Simulation summary

| crystal | case | method | remark | smallest-magnitude principal value of the ¹⁹F hyperfine tensor [MHz] | middle-magnitude ¹⁹F HFC tensor principal component [MHz] | principal value of A(¹⁹F) with the largest magnitude [MHz] | A_FC^core(¹⁹F) [MHz] |
|---|---|---|---|---|---|---|---|
| low quartz (silicon(IV) oxide) | defect pair of carbon incorporated on the silicon sublattice and fluorine incorporated on the oxygen sublattice, charge 0, spin 1/2, about C1 symmetry, nucleus: F with 1 Si at 1.58 Å, part of the defect, 2.85 Å from the atom with the most spin | HSE | in a test radical the isotropic part was over 25% off the all-electron value | 17.8 | 18.1 | 24.9 | 0.29 |
| 4H-carborundum | defect pair of fluorine incorporated on the carbon sublattice and a silicon-site vacancy, 4H polytype, charge -2, spin 1/2, on the hexagonal site of Si and the quasi-cubic site of C, about C1 symmetry, nucleus: F with 1 Si at 1.63 Å, part of the defect, 2.75 Å from the atom with the most spin | HSE | in a test radical the isotropic part was over 25% off the all-electron value | 21.1 | 24.6 | 61.8 | -7.80 |
| monoclinic hafnium(IV) oxide | defect pair of fluorine incorporated on the oxygen sublattice and fluorine incorporated on the oxygen sublattice, charge -1, spin 1/2, on the O site with 3 Hf at a mean 2.08 Å and the O site with 3 Hf at a mean 2.08 Å, about C1 symmetry, nucleus: F with 2 Hf at 2.16 to 2.17 Å, 1 F at 2.28 Å and 2 O at 2.44 to 2.47 Å, part of the defect, 2.96 Å from the atom with the most spin | HSE | in a test radical the isotropic part was over 25% off the all-electron value | 18.2 | 18.8 | 35.8 | -2.97 |